Calculated properties

crystal, space group, method, perceptual lightness L*, CIELAB red-green coordinate a*, "CIELAB b* (+ yellow, − blue)", C*
Al₂RhMg₃Y₃, #189, r2SCAN meta-GGA, 83, -4, 16, 16
La2Pd3Ga2, Cmcm, r2SCAN meta-GGA, 75, 3, 2, 3
SrCu3S3, P63/m, r2SCAN meta-GGA, 40, 3, -11, 11
ZnRh₄Si₂, #123, r2SCAN meta-GGA, 76, 1, 2, 2
ordered Rb₀.₅K₀.₅AlSn, #99, r2SCAN meta-GGA, 78, -5, 7, 9
3R-Ta₂CS₂, -, r2SCAN+rVV10, 59, -3, -9, 9
IrRhW, #11, r2SCAN meta-GGA, 83, -2, -1, 2
Co₄NdB, #191, r2SCAN meta-GGA, 80, 0.00, 3, 3